Computed values

r2SCAN+U run on NiV2O6 in C2/m finished: shear modulus G = 40 GPa, Young's modulus = 100 GPa
DFT (r2SCAN) run on AlAsO4 in Cmcm finished: shear modulus G = 81 GPa, Young's modulus = 198 GPa